DFT results

At the PBEsol level, neutral Ti_Pt (next to 3 Ge, 1 Si and 4 Ti) in Pt₂Ti₂GeSi [#160] (periodic cell with 24 atoms) shows a M_tot per cell of 3.999 Bohr magnetons and a maximum spin magnetic moment on a single atom of 1.162 Bohr magnetons.
At the PBEsol level, Fe substituting for Zn (site 2 of 2) in Mg2CdZn2O5 [R3m] (16.7% Fe) (remark: doubtful: the moment doesn't fit the electron count, so bands are partly filled on this k-mesh) shows a M_tot per cell of 4.59 Bohr magnetons and a maximum spin magnetic moment on a single atom of 3.703 Bohr magnetons.
According to PBEsol, neutral V_Sb in Na₃Sb [#63] (biaxially strained by -1.2% in the (112̄0) plane, cell of 32 atoms) (remark: doubtful: the moment doesn't fit the electron count, so bands are partly filled on this k-mesh) has a M_tot per cell of 0.747 Bohr magnetons and a maximum spin magnetic moment on a single atom of 0.011 Bohr magnetons.
According to LDA, Cu_Cd in ordered Cd₀.₂₅Zn₀.₇₅O [#6] (substituted fraction x = 1/4) has a M_tot per cell of 1.073 Bohr magnetons and a maximum spin magnetic moment on a single atom of 0.559 Bohr magnetons.